Computed values

With r2SCAN+rVV10, we obtain for tetragonal Rb2CaF4(001) (I4/mmm) an E_vac − E_VBM of 6.81 eV.
With the RPA on the spins' coupling (on r2SCAN+U's orbitals), we obtain for trigonal CrTiBr6 (P-31c) (remark: too small to rank the orders) a RPA energy difference ΔE = E(AFM) − E(FM) of -3 meV per magnetic atom.
Calculations on orthorhombic NbPtGe(210) (Pnma) with r²SCAN yield a surface formation energy of 1.46 J m-2.
Calculations on orthorhombic Fe3Ir13 (Amm2) with r²SCAN yield a magnetic moment of 0.00 μB per atom.
With r²SCAN, we obtain for tetragonal LaRu2Si2 (I4/mmm) an enthalpy of formation of -0.94 eV atom⁻¹.
With r2SCAN+U, we obtain for orthorhombic Cd2OS (Pna2_1) a crystal density of 5.59 g/cm3 and a decomposition energy (negative if stable) of 54 meV/atom.
Calculations on Fe5Al8 (I-43m) with r²SCAN yield a largest atom-resolved magnetic moment of 2.39 μB, a magnetization of 0.00 T, a Fermi-level spin polarization magnitude of 0.00 % and an energy by which FM order is favored over the best competing order of -31 meV per magnetic atom.
With derived from the RPA on the spins' coupling (on r2SCAN+U's orbitals), we obtain for triclinic V2OF5 (P1) (remark: too small to rank the orders) an energy gain of the best antiparallel spin arrangement over parallel alignment in the random phase approximation of 1.8 meV per magnetic atom.
With a learned potential, Reuss's bound at 300 K, on a structure that the potential relaxed and DFT didn't, we obtain for RbCuO2 (Cmcm) a Reuss bulk modulus at 300 K from a machine-learning interatomic potential of 27.5 GPa.
Calculations on cubic promethium sesquioxide with derived from DFT (r2SCAN) (remark: 4f levels left out) yield a r2SCAN mean-field band gap underlying one-shot GW of 4.22 eV.
Calculations on tetragonal CaNi2SnAs(103) (I4mm) (nonmagnetic calculation) with r²SCAN yield a surface formation energy of 0.72 J m-2.
With r2SCAN+rVV10, we obtain for rocksalt sodium fluoride (Fm-3m) a calculated bandgap energy of 7.29 eV. When it is measured, the band gap is 11.6 eV (NaCl structure).
Calculations on LiAl5S8 (F-43m) with diffusion Monte Carlo on cohesion (with LDA's fixed nodes) yield a DMC atomization energy per atom of 4.39 eV atom⁻¹.
Calculations on cubic Rb2LiAlF6 (Fm-3m) with G₀W₀@r2SCAN (with r2SCAN's spin-orbit coupling added) yield a calculated minimum direct band gap (G0W0+SOC) of 12.61 eV and a calculated ΔEg (direct minus fundamental, SOC-corrected G0W0) of 0.00 eV.
Calculations on orthorhombic ordered Mg0.5Zn0.5Te (Pmn2_1) with HSE yield a calculated minimum vertical gap between the valence and conduction bands of 2.70 eV.
Calculations on the (31-5) surface of beta-TeI (C2/m) with r2SCAN+rVV10 yield a surface formation energy of 0.20 J m-2.